First-principles data

transition-state theory on HSE06-D3(BJ)//r2SCAN+rVV10 gives the etch step (*O)SiCl3 + HF(g) → *OH + SiCl3F(g) (HF breaking the last Si-O back bond; once the site has reacted with 2 HCl) on α-cristobalite SiO2(101) slab terminated by 4.9 single Si–OH groups per nm² of surface (periodic slab with a lateral area of 1.63 nm²) (remark: r2SCAN+rVV10 missed its lab check on barriers) a log10 of the elementary-step rate per free surface site in s⁻¹ from the gas at p = 1 Torr and T = 25 °C of -16.0, a log10 of the elementary-step rate per free surface site in s⁻¹ from the gas at p = 1 Torr and T = 250 °C of -8.2, a log10 of the elementary-step rate per free surface site in s⁻¹ from the gas at p = 1 Torr and T = 600 °C of -4.0, a log10 of the elementary-step rate constant in s⁻¹ from the adsorbed state at T = 25 °C of -14.7, a log10 of the elementary-step rate constant in s⁻¹ from the adsorbed state at T = 250 °C of -2.9 and a log10 of the elementary-step rate constant in s⁻¹ from the adsorbed state at T = 600 °C of 3.4.
transition-state theory on RPBE//r2SCAN+rVV10 predicts that the reaction Al(CH3)3(g) → Al(CH3)2* + CH3* (dissociative adsorption) at two atoms of one trimer (bare As and bare As) on (111)B-oriented InAs with a clean 2×2 surface (1.92 nm² slab cell) (remark: r2SCAN+rVV10 missed its lab check on barriers) has a common logarithm of the barrier-crossing frequency per free site, in s⁻¹, from the gas at 1 Torr and 400 °C of -9.6, a common logarithm of the barrier-crossing frequency per free site, in s⁻¹, from the gas at 1 Torr and 550 °C of -7.8 and a common logarithm of the barrier-crossing frequency per free site, in s⁻¹, from the gas at 1 Torr and 700 °C of -6.5.
transition-state theory on HSE06-D3(BJ)//r2SCAN+rVV10 with a CCSD(T) cluster correction gives the reaction NH2(g) + H* → NH3(g) (abstraction by a radical) at a surface C atom on H-terminated 4H-SiC(000-1) (periodic cell with a 0.98 nm² cross section) (remark: r2SCAN+rVV10 missed its lab check on barriers) a common logarithm of the reaction rate in s⁻¹ per open site under 1 Torr of reactant gas at 1100 °C of 3.8, a common logarithm of the reaction rate in s⁻¹ per open site under 1 Torr of reactant gas at 1350 °C of 4.0 and a common logarithm of the reaction rate in s⁻¹ per open site under 1 Torr of reactant gas at 1600 °C of 4.2.
transition-state theory on RPBE//r2SCAN+rVV10 predicts that the reaction Si-H* + SbCl3 → Si-SbCl2* + HCl (ligand exchange on a hydrogen-ended surface) on Si(100)-(2×1) with H-Si-Si-H surface dimers (1.18 nm² slab cell) (remark: not checked against measurements; a lower path may exist) has a common logarithm of the barrier-crossing frequency per free site, in s⁻¹, from the gas at 1 Torr and 100 °C of -25.5, a common logarithm of the barrier-crossing frequency per free site, in s⁻¹, from the gas at 1 Torr and 200 °C of -19.8, a common logarithm of the barrier-crossing frequency per free site, in s⁻¹, from the gas at 1 Torr and 300 °C of -16.0 and a common logarithm of the barrier-crossing frequency per free site, in s⁻¹, from the gas at 1 Torr and 400 °C of -13.3.
transition-state theory on r2SCAN+rVV10 predicts that the etch step *SbH + HBr(g) → Br (on 1 Ga) + *SbH-H (HBr splitting its H-Br bond; once the site has reacted with 1 HBr) on bare GaSb(110) (1.58 nm² cell) (remark: not checked against measurements; a barrierless path may exist) has a log10 of the elementary-step rate per free surface site in s⁻¹ from the gas at p = 1 Torr and T = 250 °C of 3.9, a log10 of the elementary-step rate per free surface site in s⁻¹ from the gas at p = 1 Torr and T = 600 °C of 3.6, a log10 of the elementary-step rate constant in s⁻¹ from the adsorbed state at T = 25 °C of 2.2, a log10 of the elementary-step rate constant in s⁻¹ from the adsorbed state at T = 250 °C of 6.9 and a log10 of the elementary-step rate constant in s⁻¹ from the adsorbed state at T = 600 °C of 9.4.
transition-state theory on rev-vdW-DF2//r2SCAN+rVV10 gives the reaction PH3(g) → PH2* + H* (dissociative adsorption; PH2 goes to the In rest atom and H to the In adatom) at an adatom and the nearest rest atom (bare In and bare In) on clean InN(0001) surface with indium adatoms in a (2×2) arrangement (1.30 nm² slab cell) (remark: r2SCAN+rVV10 missed its lab check on barriers; its electronic state is in doubt) a common logarithm of the barrier-crossing frequency per free site, in s⁻¹, from the gas at 1 Torr and 400 °C of 3.1, a common logarithm of the barrier-crossing frequency per free site, in s⁻¹, from the gas at 1 Torr and 550 °C of 3.0 and a common logarithm of the barrier-crossing frequency per free site, in s⁻¹, from the gas at 1 Torr and 700 °C of 3.0.
transition-state theory on RPBE//r2SCAN+rVV10 gives the reaction PH3(g) → PH2* + H* (dissociative adsorption; PH2 goes to the Ga atom and H to the P atom) at two bonded surface atoms (bare Ga and bare P) on clean GaAs(110) (1.35 nm² cell) (remark: r2SCAN+rVV10 missed its lab check on barriers) a common logarithm of the barrier-crossing frequency per free site, in s⁻¹, from the gas at 1 Torr and 400 °C of -4.7, a common logarithm of the barrier-crossing frequency per free site, in s⁻¹, from the gas at 1 Torr and 550 °C of -3.3 and a common logarithm of the barrier-crossing frequency per free site, in s⁻¹, from the gas at 1 Torr and 700 °C of -2.4.
transition-state theory on RPBE//r2SCAN+rVV10 gives the reaction O-Ta(NMe2)4* + H2O → O-Ta(NMe2)3(OH)* + HNMe2 (co-reactant's ligand exchange; following O-H* + Ta(NMe2)5 → O-Ta(NMe2)4* + HNMe2; the grafted Ta is bonded to one O and one OH of the surface) on hydroxylated monoclinic HfO2(-111), with 2.3 terminal OH and 2.3 bridging OH per nm² (1.31 nm² cell) (remark: r2SCAN+rVV10 missed its lab check on barriers; a barrierless path may exist; the barrier may be largely the molecule's release from another site) a common logarithm of the barrier-crossing frequency per free site, in s⁻¹, from the gas at 1 Torr and 200 °C of -12.9, a common logarithm of the barrier-crossing frequency per free site, in s⁻¹, from the gas at 1 Torr and 300 °C of -10.3, a common logarithm of the barrier-crossing frequency per free site, in s⁻¹, from the gas at 1 Torr and 400 °C of -8.4, a log10 k_ads→TS (k in s⁻¹) at 100 °C of -8.7, a log10 k_ads→TS (k in s⁻¹) at 200 °C of -4.0 and a log10 k_ads→TS (k in s⁻¹) at 300 °C of -0.9.
transition-state theory on HSE06-D3(BJ)//r2SCAN+rVV10 with a ωB97M-V cluster correction gives the etch step (*N)2(*NH)SiH + H2O(g) → (*N)2SiH(OH)···*NH2 (H2O adding across the Si-N back bond (to *NH)) on β-Si3N4(0001) with 6.0 NH and 6.0 Si-H per nm² (periodic slab with a lateral area of 1.50 nm²) (remark: r2SCAN+rVV10 missed its lab check on barriers) a log10 of the elementary-step rate per free surface site in s⁻¹ from the gas at p = 1 Torr and T = 25 °C of -20.0, a log10 of the elementary-step rate per free surface site in s⁻¹ from the gas at p = 1 Torr and T = 250 °C of -10.7, a log10 of the elementary-step rate per free surface site in s⁻¹ from the gas at p = 1 Torr and T = 600 °C of -5.7, a log10 of the elementary-step rate constant in s⁻¹ from the adsorbed state at T = 25 °C of -15.1, a log10 of the elementary-step rate constant in s⁻¹ from the adsorbed state at T = 250 °C of -3.7 and a log10 of the elementary-step rate constant in s⁻¹ from the adsorbed state at T = 600 °C of 2.4.
transition-state theory on HSE06-D3(BJ)//r2SCAN+rVV10 predicts that the etch step Cl2(g) → Cl (on 1 In and 1 P) + Cl (on 1 In), with the surface's In-P parted (Cl2 breaking its Cl-Cl bond) on InP(110) at zero adsorbate coverage (lateral cell area of 1.47 nm²) (remark: not checked against measurements) has a log10 of the gas-surface reaction rate per open site in s⁻¹ at 1 Torr and 600 °C, gas phase as the initial state of 4.4, a log10 k_ads→TS (s⁻¹) at 25 °C, adsorbed state as reactant of 9.7, a log10 k_ads→TS (s⁻¹) at 250 °C, adsorbed state as reactant of 10.9 and a log10 k_ads→TS (s⁻¹) at 600 °C, adsorbed state as reactant of 11.6.
transition-state theory on RPBE//r2SCAN+rVV10 predicts that the etch step H(g) → H (on the site's neighbour Ge), with the surface's Si-Ge parted (the first reaction of H• near the Si-Ge back bond of (*Ge)2SiCl2; once the site has reacted with 1 Cl2) on (2×1) Si0.5Ge0.5(100) with one chlorine atom chemisorbed on each atom of the surface dimers (near the site: one Ge that starts bonded to Si at 2.37, Si at 2.39, Si at 2.42 and Ge at 2.47 Å, 1.22 nm² cell) (remark: r2SCAN+rVV10 missed its lab check on barriers; another bond may react more easily; includes the strain of a crowded layer; one random arrangement of the alloy; semilocal DFT tends to lower or remove radicals' barriers; the saddle may be that of another motion) has a log10 of the elementary-step rate per free surface site in s⁻¹ from the gas at p = 1 Torr and T = 25 °C of 0.6, a log10 of the elementary-step rate per free surface site in s⁻¹ from the gas at p = 1 Torr and T = 250 °C of 2.6 and a log10 of the elementary-step rate per free surface site in s⁻¹ from the gas at p = 1 Torr and T = 600 °C of 3.7.
transition-state theory on r2SCAN+rVV10 gives the etch step *TiCl2 + HCl(g) → *TiCl2-Cl + H (on 1 O) (HCl splitting its H-Cl bond; once the site has reacted with 2 HCl) on bare anatase TiO2(001) (1.28 nm² cell) (remark: not checked against measurements; the reference surface relaxed to a lower form; the surface is metastable, as it has a lower form) a log10 of the gas-surface reaction rate per open site in s⁻¹ at 1 Torr and 600 °C, gas phase as the initial state of 4.1.